Computed values

Compound  System  Theory  Remark  d(C–H) at the transition state for the bond being cleaved [Å]  H-O bond length in the transition state (forming bond) [Å]  Imaginary frequency of the transition state (magnitude, rigid slab) [cm⁻¹]  net Bader charge of the adsorbate at the transition state [e]  E_ZPE(TS) − E_ZPE(IS) [eV]
reaction Ru(Me-amd)2* + O* → Ru(CH3NC(CH2)NCH3)(Me-amd)* + OH* on Ru(10-11)  Me-amd: N,N'-dimethylacetamidinate  rev-vdW-DF2  a lower path, on which other bonds change too, may exist  1.43  1.21  1250  -1.30  -0.15